Calculated properties

At the r2SCAN level, a Zn atom (bonded to 4 O; to 5 O without the defect; 3.66 Å from the defect) at an O vacancy holding one H (charge -1; as H on metal; the missing O was bonded to 1 In, 1 Ga and 2 Zn; nearest metals Zn at 1.9 Å, Ga at 1.9 Å, In at 2.2 Å, Zn at 2.3 Å and Zn at 3.4 Å) in amorphous oxide with a metal composition of In:Ga:Zn = 5:1:6 (remark: not checked against measurements; a learned potential made the glass; it may ionize in a larger cell; metals trap two of the electrons, and in HSE06 such forms are almost never as stable as charge +1; without the cell's charged background, about 0.2 eV higher per unit of positive charge; with the core hole its sign may differ) shows a Zn 1s binding energy shift without final-state effects, relative to the Zn average in the defect-free film of 0.22 eV and an initial-state Zn 1s core-level binding energy shift relative to the same atom in the defect-free structure of 0.26 eV.
According to ωB97X-D3(BJ), gaseous Mo(CO)2(N2)⁺ (quartet, cation of: dicarbonyl(dinitrogen)molybdenum) (remark: a ground state's spin is unsure) has a ZPE correction of 0.641 eV, a harmonic frequency of the softest vibrational mode of 55 cm^-1 and a max. harmonic vib. freq. of 2471 cm^-1.
According to r2SCAN, the (11-25)[1-100] symmetrical tilt boundary in hexagonal close-packed ruthenium (remark: this method missed its lab check) has a GB energy of 2.145 J/m2 and a ΔV/A of 0.32 Å.
According to HSE06 (relaxed in HSE06), interstitial molecular H<sub>2</sub> in amorphous InGaZnO<sub>4</sub> quenched at 3 K/ps (E<sub>F</sub> = E<sub>C</sub>, H<sub>2</sub> gas reference) (remark: a learned potential made the glass; not checked against measurements) has a standard deviation in the energy of formation of non-dissociated H<sub>2</sub> across sites adjoining voids (net charge 0) of 0.05 eV.
According to r2SCAN + Landauer transport, the CsCl-type RhAl(110) / 8 C atoms per nm² / CsCl-type RhAl(110) junction (listed from the bottom up, close-packed rows parallel) (remark: this method missed its lab check on sharp joins of pure metals; an idealized interface) has a RA of 1.92 fΩ m², a mean electron reflectivity of 44.3 % and an area-normalized Landauer conductance of 0.2307 ×10¹⁵ S/m².
According to B3LYP-D4/C-PCM with no outer waters, aqueous [Fe(C2H3O2)(H2O)5]⁺ (octahedral, quintet, ligand bound by 1 carboxyl O; ligand, in any protonation state: acetate) has a harmonic frequency of the highest-energy normal mode of 3834 cm^-1.
At the scalar-relativistic PBE0 level, the P + Hg system (two neutral atoms in free space) (lowest state found, referenced to the free atoms) (remark: not checked against measurements) shows an E<sub>int</sub> at R = 0.6 Å of 965.7 eV, an E<sub>int</sub> at R = 0.7 Å of 579.1 eV, an E<sub>int</sub> at R = 0.8 Å of 356.0 eV, an E<sub>int</sub> at R = 0.9 Å of 220.3 eV, an E<sub>int</sub> at R = 1 Å of 137.5 eV and an E<sub>int</sub> at R = 1.1 Å of 87.35 eV.
At the r2SCAN level, amorphous indium gallium zinc oxide (In:Ga:Zn = 1:1:4 in atomic ratio) with interstitial fluorine (charge -1, as a fluoride ion, with F bonded to Zn at 2.02 Å, Zn at 2.07 Å, In at 2.23 Å) (remark: a learned potential made the glass) shows a wavenumber of the highest harmonic normal mode of the defect in a frozen host of 375 cm^-1 and a QTAIM charge of that F atom of -0.80 e.
At the transition-state theory on optB88-vdW//r2SCAN+rVV10 (no better than guessing on published processes) level, the initial uptake of tricarbonyl(trimethylenemethane)ruthenium after the inhibitor aniline (100 Pa; a full layer wherever it stays) on bare C54-TiSi<sub>2</sub>(001) vs. a-SiO<sub>2</sub> (4.1 OH/nm²) (precursor partial pressure 10 Pa) (remark: r2SCAN+rVV10 missed its lab check on sticking probabilities; first steps on ideal surfaces, not a film's selectivity; one patch of a glass that a learned potential made; the limits are for a further step that takes 1 s or no time; the reference surface relaxed to a lower form; the slab has a lower form; this approach missed its lab check on selectivity; uptake on TiSi2(001) is rough) shows a lower bound of log10 of the TiSi<sub>2</sub>(001)-to-SiO<sub>2</sub> uptake-rate ratio at 250 °C of -35.2, a lower bound of log10 of the TiSi<sub>2</sub>(001)-to-SiO<sub>2</sub> uptake-rate ratio at 350 °C of -29.6, an upper limit of lg(R_TiSi<sub>2</sub>(001)/R_SiO<sub>2</sub>) at T = 250 °C of -33.0 and an upper limit of lg(R_TiSi<sub>2</sub>(001)/R_SiO<sub>2</sub>) at T = 350 °C of -25.7.
According to rev-vdW-DF2, the decomposition of surface-bound CHNH to surface-bound HCN and hydrogen adatom on W(110) (remark: not checked against measurements) has a ΔE<sub>r</sub> (each adsorbed species calculated separately) of -0.79 eV.
According to r2SCAN, nitrogen substituting for oxygen in amorphous gallium zinc oxide with Ga:Zn = 5:1 (at an O site with original Ga–O bond lengths of 1.87, 1.93 and 1.95 Å, E<sub>F</sub> at the CBM, referenced to ½N<sub>2</sub> and ½O<sub>2</sub>) (remark: a learned potential made the glass; not checked against measurements, and a related check on crystals missed; a single hole may be bound too weakly; one site in one model) has a charged-state formation energy (q = 0) of 4.62 eV.
At the r2SCAN+rVV10 level, t-phase ZrO<sub>2</sub> (P42/nmc) with 6.25% Gd (cation-site basis) and 1.56% compensating O vacancies (O-site basis) (cell and ions relaxed to zero stress, single Zr<sub>30</sub>Gd<sub>2</sub>O<sub>63</sub> SQS cell) shows a mean Bader net atomic charge on gadolinium of 2.22 e, a mean Bader net atomic charge on zirconium of 2.69 e and a mean Bader net atomic charge on oxygen of -1.35 e.
At the r2SCAN-D4//ωB97X-D3(BJ) level, the dipolar dissociation (DD) channel e⁻ + GeH<sub>3</sub>(NCO) → [NCO]⁻ + [GeH<sub>3</sub>]⁺ + e⁻ (gas phase) (remark: not checked against measurements) shows an E<sub>th</sub> (thermochemical, 0 K) of 8.79 eV.
At the r2SCAN+rVV10 level, layered hexagonal phase of GaN with a boron cation fraction of 16.7%, constrained to stay flat (in-plane cell vectors of the wurtzite phase's (0001) plane scaled by +1% biaxial strain, one special quasi-random Ga<sub>40</sub>B<sub>8</sub>N<sub>48</sub> cell) shows a mean Bader net atomic charge on gallium of 1.68 e, a mean Bader net atomic charge on boron of 2.27 e and a mean Bader net atomic charge on nitrogen of -1.78 e.
At the PBEsol ΔSCF on r2SCAN+rVV10 geometries level, an F atom (bonded to Xe, and to Hf of the surface) of intact adsorbed XeF2 on amorphous HfO<sub>2</sub> bearing 6.7 OH groups per square nanometer (coverage 0.84 × 10¹⁴ cm⁻²) (remark: not checked against measurements; one small patch, and a learned potential made the glass; at best metastable, as a reacted form is lower; less sure, as electrons probably drifted into a level that the hole pulls down) shows a F 1s core-level shift (CLS) from the line of F bound to Xe in gas-phase XeF<sub>2</sub> of -1.31 eV.
At the PBEsol ΔSCF on r2SCAN+rVV10 geometries level, a surface Ru atom (bonded to 6 Al and 4 Ru, and to 2 C and Ni of the adsorbate; 0.2 Å above the adsorbate-free surface's top heavy atom; one of 2 alike) beside intact adsorbed NiCp2 on bare RuAl(110) (coverage 1.00 per nm²) (remark: its lab check passed, but had no case like this; partly dissociated, with a bond stretched by over 18%) shows a Ru 3d5/2 CLS relative to the substrate component of 0.37 eV.
According to r2SCAN+rVV10, the reaction Sb(CH3)3(g) → Sb(CH3)2* + CH3* (dissociative adsorption) at two bonded surface atoms (bare Si and bare Si) on otherwise H-covered Si(110) (1.25 nm² cell) (remark: not checked against measurements) has an adsorption energy prior to reaction, negative for binding of -1.34 eV and a reaction energy with the separated reactants as the zero of energy, to the product of -2.68 eV.
At the ωB97M-V//ωB97X-D3(BJ) level, gaseous BH2(NMe2) (name: (dimethylamino)borane) shows a N 2p contribution to the orbital from which the electron is removed in vertical ionisation of 60 %, a H 1s contribution to the orbital from which the electron is removed in vertical ionisation of 18 %, a B 2p contribution to the orbital from which the electron is removed in vertical ionisation of 14 %, a C 2p contribution to the orbital from which the electron is removed in vertical ionisation of 6 % and a root-mean-square (RMS) radius of the orbital from which the electron is removed in vertical ionization of 1.5 Å.
At the HSE06 ΔSCF level, an O atom (bonded to 4 Hf at 2.11 to 2.60 Å; 5.7 Å into the amorphous HfO2 from the interface) in a stack of all-amorphous HfO<sub>2</sub>-on-Al<sub>2</sub>O<sub>3</sub> stack (remark: atoms' shifts narrowly missed their lab check; one small model of the interface) shows a ΔE<sub>B</sub>(O 1s) referenced to the average line position inside the a-HfO<sub>2</sub> layer of 0.08 eV.
At the PBEsol on r2SCAN+rVV10 geometries level, a free-standing (100) film of 6 cation layers cut from monoclinic (P21/c) ZrO2 (with 1 HCl taken up on each face per 28 Å² cell) (remark: not checked against measurements) shows a γ<sub>surf</sub> (mean of both faces, relative to the crystal and free HCl at 0 K) of 0.6 J/m2, an E<sub>rel</sub> w.r.t. monoclinic P21/c bulk and HCl(g) at 0 K of 162.1 meV per cation and an adsorption energy per HCl relative to the bare film (negative if favorable) of -1.788 eV.
According to transition-state theory on rev-vdW-DF2//r2SCAN+rVV10 (no better than guessing on published processes), the initial uptake of dicarbonyl(methylcyclopentadienyl)(nitrosyl)molybdenum with no inhibitor on bare TiN(100) versus amorphous Al2O3 with 7.2 OH per nm² (precursor at 10 Pa) (remark: this method missed its lab check on sticking probabilities; first steps on ideal surfaces, not a film's selectivity; one patch of a glass that a learned potential made; the slab has a lower form; this approach missed its lab check on selectivity; uptake on TiN(100) may be too high) has a log10(rate on TiN(100) / rate on Al<sub>2</sub>O<sub>3</sub>) at 150 °C of 10.3, a log10(rate on TiN(100) / rate on Al<sub>2</sub>O<sub>3</sub>) at 250 °C of 9.2 and a log10(rate on TiN(100) / rate on Al<sub>2</sub>O<sub>3</sub>) at 350 °C of 8.6.
According to ωB97M-V//PBE0-D3(BJ), the gas-phase reaction SnF2 → SnF + F (remark: spin-orbit coupling is treated only roughly) has a ΔH<sub>diss</sub>(298 K) of the bond of 505.4 kJ/mol, a reaction Gibbs free energy at 298 K and 1 bar of 470 kJ/mol, a reaction Gibbs free energy at 500 K and 1 bar of 446 kJ/mol and a reaction Gibbs free energy at 700 K and 1 bar of 422 kJ/mol.
At the RPBE on rescaled r2SCAN geometries level, a free-standing 0.43 nm diameter [2-1-10] nanowire of TaN in P-6m2 (4 atoms per repeat, as Ta2N2) shows a N(E<sub>F</sub>) of 0.458 states/(eV atom).
According to rev-vdW-DF2//r2SCAN+rVV10, the reaction N-H* + Ru(cymene)(chd) → N-Ru(cymene)(chd·H)* (Ru(cymene)(chd) = (1,3-cyclohexadiene)(p-cymene)ruthenium) at a full inhibitor layer of acetylacetone (enol) (bound by Hacac + NH2* → C5H7O2* + NH3; 3.4 per nm²), less one molecule per cell, on a-Si<sub>3</sub>N<sub>4</sub> slab terminated by NH<sub>2</sub> (4.3 nm⁻²) and NH (4.3 nm⁻²) (supercell area of 1.16 nm²) (remark: not checked against measurements; a higher saddle may lie on the way; a spectator ligand has slipped on or left its metal; from a constrained structure, not a true saddle; its edge-sharing tetrahedra may be unusually reactive; one patch of a glass that a learned potential made; the slab has a lower form) has an E<sub>TS</sub> relative to the separated reactants of 4.13 eV and a transition-state energy difference between the inhibited and uninhibited surfaces (inhibited − uninhibited, each at its best site) of 3.44 eV.
According to detailed balance with unit sticking on r2SCAN+rVV10//rev-vdW-DF2, Al(CH<sub>3</sub>)Cl<sub>2</sub> adsorbed on the Al-terminated Al<sub>3</sub>Ta(110) surface (remark: the same calculation in rev-vdW-DF2 missed its lab check on binding energies) has a log10 k<sub>des</sub>(200 °C) in s⁻¹ of -5.0, a log10 k<sub>des</sub>(300 °C) in s⁻¹ of -1.2 and a log10 k<sub>des</sub>(400 °C) in s⁻¹ of 1.4.
At the LAK ΔSCF on r2SCAN geometries level, a Ga atom (neighbours O at 1.84, 1.86, 1.87, 1.88 and 2.14 Å; nearest metal Zn at 3.05 Å; 2.36 Å from the defect) at interstitial H (charge +1; as a hydroxyl; nearest metals Ga at 2.4 Å, In at 2.4 Å, Zn at 2.5 Å, Ga at 2.6 Å and Ga at 2.9 Å) in amorphous oxide with a metal composition of In:Ga:Zn = 2:3:1 (remark: not checked against measurements; a learned potential made the glass; without the cell's charged background, about 0.2 eV higher per unit of positive charge) shows a Ga 2p binding energy relative to the average for gallium in the defect-free film of 0.13 eV.
According to rev-vdW-DF2//r2SCAN+rVV10, tetrakis(dimethylamido)hafnium adsorbed on a full inhibitor layer of acetylacetone (enol) (bound by Hacac → C5H7O2* + ½ H2; 2.7 per nm²), less one molecule per cell, on bare Co(0001) surface (supercell area of 1.47 nm²) (remark: not checked against measurements) has a non-dissociative adsorption energy (negative if bound) of -0.38 eV.
According to BEEF-vdW on rev-vdW-DF2 geometries, an ordered monolayer of the aminosilane C14H16F17NSi (O-H* + R-SiMe2(NMe2) → O-SiMe2R* + HNMe2, R = 1H,1H,2H,2H-perfluorodecyl) on (0001) plane of low quartz (α-SiO<sub>2</sub>) with a silanol number of 9.7 OH/nm² (all geminal) (3.25 molecules/nm², 2 per cell) (remark: not checked against measurements) has an average reaction energy per adsorbate (uncoated surface and gas as reference, negative = favourable) of 0.11 eV.
According to LDA, Mg-Ti co-doped wurtzite AlN with 16.7% Mg and 16.7% Ti on the cation sites ((0001) thin film under +1% biaxial strain, one quasirandom Al<sub>32</sub>Mg<sub>8</sub>Ti<sub>8</sub>N<sub>48</sub> supercell, monodomain state) (remark: not checked against measurements) has a 33 component of the piezoelectric stress tensor e of 2.50 C/m², a 31 component of the piezoelectric stress tensor e of -0.63 C/m², a 15 component of the piezoelectric stress tensor e of -0.21 C/m² and a thin-film piezoelectric stress constant e31,f (clamped) of -2.16 C/m².
According to r2SCAN+rVV10, Si-doped t-ZrO<sub>2</sub> (P42/nmc, 6.25% Si on cation sites) (in-plane lattice fixed to the polar phase's (001) plane at -2% biaxial strain, most stable orientation of this phase, one Zr<sub>30</sub>Si<sub>2</sub>O<sub>64</sub> special quasirandom structure) (remark: this method missed its lab check) has a total energy difference with respect to the Pca2_1 ferroelectric film of -52.4 meV per formula unit.
At the HSE06 on r2SCAN+rVV10 geometries level, an unsupported 6-cation-layer Hf<sub>0.5</sub>Zr<sub>0.5</sub>O<sub>2</sub> (100) slab cleaved from the antipolar Pbca phase (indexing cell: 10.0 × 5.2 × 5.1 Å, cation order: alternating Hf/Zr planes, biaxial strain: -3%, adsorbates: none) (remark: not checked against measurements; it may have no barrier to the lower form; only metastable) shows a γ<sub>surf</sub> (mean of both faces, relative to the equally strained crystal) of 1.8 J/m2, a ΔE vs. unstrained bulk m-phase (P21/c) of 605.4 meV per cation and an absolute electrostatic potential energy difference between the vacuum regions on either side of the slab of 0.03 eV.
At the harmonic transition-state theory on r2SCAN+rVV10//rev-vdW-DF2 level, the reaction CH3OH* + O* → CH3O* + OH* on Mo(321) (remark: the same calculation in rev-vdW-DF2 missed its lab check on barriers; a lower minimum lies just before the saddle; no saddle was found on the path) shows a log10 k<sub>fwd</sub> (s⁻¹ per site, unit coverages) at 200 °C of 13.0, a log10 k<sub>fwd</sub> (s⁻¹ per site, unit coverages) at 300 °C of 13.1 and a log10 k<sub>fwd</sub> (s⁻¹ per site, unit coverages) at 400 °C of 13.1.